First-principles data

Zn2Cd2Se3Te in C2, monoclinic; mBEEF; me* 0.11 m_e
Zn2PbHgS3Se in Cm, monoclinic; DFT-PBEsol; me* 0.26 m_e
C9H5N in P-1, triclinic, 2 GPa; HISS (remark: doubtful); me* 2.29 m_e
K3BBi2 in C2/c, monoclinic; DFT-HSE06; me* 0.41 m_e
Hf2ZrSnS8 in P1, P1 order; N12 (remark: doubtful); me* 0.54 m_e
C13H6F3I2N in P2_12_12_1, orthorhombic, 4 GPa; DFT (LDA); me* 3.00 m_e
WGeO4 in Pnna, orthorhombic, -2% equibiaxial strain in (001); DFT-r2SCAN; me* 1.49 m_e
Au2Cs4SbP in Amm2, orthorhombic; TM; me* 0.42 m_e
BaZrPbO5 in C2/c; DFT-PBEsol; me* 0.35 m_e
Lu2Ba2Se5 in Ima2, orthorhombic; DFT-r2SCAN; me* 0.42 m_e
SnHfLi4Na4O8 in P-1, triclinic; HLE16; me* 0.74 m_e
C18H10I2O2S2 in P21/c; r²SCAN+D3(BJ)-ATM; me* 1.57 m_e
PdRb2H6 in Fm-3m, cubic, -1% equibiaxial strain in (001); DFT-r2SCAN (remark: doubtful); me* 0.69 m_e
C4H7I2NTe2 in Cc, monoclinic; DFT-HSE06 (remark: doubtful); me* 3.63 m_e
HgAs2 in Pna2_1, orthorhombic, constrained to the ZnAs2 lattice; DFT-PBEsol; me* 0.11 m_e
NaCl in R3m, rhombohedral, +3% biaxial strain parallel to (11-20), zero out-of-plane strain; PBEsol+D3; me* 0.49 m_e
CdPb4S5 in R-3m, rhombohedral; DFT-r2SCAN (remark: doubtful); me* 0.28 m_e
RhC6N6H3 in P-31m, +2.4% biaxial strain in the (0001) plane, other dimensions held; DFT-r2SCAN (remark: doubtful: the result may have an error that comes from the set-up or the analysis); me* 2.01 m_e
WSe2 in P-6m2, hexagonal, +1.5% equibiaxial strain in (0001); TM; me* 0.54 m_e
V2Ag2MgBaO8 in P-3, trigonal; LAK; me* 0.86 m_e
ZnPb3SeTe3 in P3m1, trigonal; MS2; me* 0.38 m_e
Au3La3Sb4 in I-43d, cubic; DFT-r2SCAN; me* 0.30 m_e
Ge2H12B2N2 in P2_1/c, monoclinic; rSCAN; me* 0.71 m_e
RbAgF6 in R-3m; DFT-PBEsol (remark: doubtful); me* 3.08 m_e